Computed values

DFT-r2SCAN run on pyrochlore La2Sn2O7 finished: shear modulus = 86 GPa, Young's modulus = 221 GPa
DFT-r2SCAN run on ordered ZrSn0.5Si1.5 in C2221, No. 20 finished: shear modulus = 85 GPa, Young's modulus = 206 GPa